First-principles data

With PBEsol, we obtain for HfScZn2 [Fm-3m] (on the lattice of HfTiZn2) an intrinsic resistivity at 300 K of 37.8 μΩ-cm. Calculations on Ca2AuB [R3m] with r2SCAN yield an intrinsic resistivity at 300 K of 30.1 μΩ-cm. Calculations on intermetallic HfTaAu [No. 129] with PBEsol yield an intrinsic resistivity at 300 K of 29.3 μΩ-cm. Calculations on Lu4NO3 [No. 221] (using the Sc4NO3 cell parameters) with r2SCAN yield an intrinsic resistivity at 300 K of 12.4 μΩ-cm.